First-principles data

compound; symmetry; method; remark; result; measured
Fe4Ge3; P-3m1; r2SCAN; -; "density 7.46 g/cm³; energy above competing phases 33 meV/atom; cohesive energy 4.35 eV/atom; states at Fermi level 0.53 per eV per atom"; -
LaTi4Pd2; P4/nmm; r2SCAN; the magnetic order is undecided; net magnetic moment 0.20 μB/atom; -
Bi2Mg10Te7; P21; r²SCAN+rVV10; -; "density 4.17 g/cm³; energy above competing phases 52 meV/atom; cohesive energy 2.93 eV/atom"; -
Mo5P3; Amm2; r²SCAN+rVV10; -; volume 14.8 Å³/atom; -
Tl2Hg3PoTe3; P-1; r²SCAN+rVV10; -; net magnetic moment 0.00 μB/atom; -
Ir2AsO5; C2/m; r²SCAN+rVV10; -; "density 9.25 g/cm³; energy above competing phases 178 meV/atom; cohesive energy 4.94 eV/atom; states at Fermi level 0.23 per eV per atom"; -
TiFe2Ir3; P-3m1; r2SCAN; -; "largest atomic moment 3.21 μB; magnetisation 0.37 T; size of the spin polarisation at Fermi level 42 %; lead of parallel spins over the best other order -57 meV per magnetic atom"; -
NbAsO3; P21; r²SCAN+rVV10; -; formation energy -2.23 eV/atom; -
NiAs-type cobalt monoantimonide; -; r²SCAN+rVV10; -; "density 9.09 g/cm³; cohesive energy 3.94 eV/atom; states at Fermi level 0.487 per eV per atom"; density 8.8 g/cm³ (hexagonal, 298 K)
YRhOsS5; C2/m; r²SCAN+rVV10; -; "density 6.58 g/cm³; energy above competing phases 97 meV/atom; cohesive energy 5.33 eV/atom; states at Fermi level 0.14 per eV per atom"; -
Zr3Nb2Sn2Si; Fmm2; r2SCAN; -; formation energy -0.60 eV/atom; -
Bi2MoO6 (110) surface; Cmce; r2SCAN; perhaps lowered by a distortion; surface energy 0.58 J/m2; -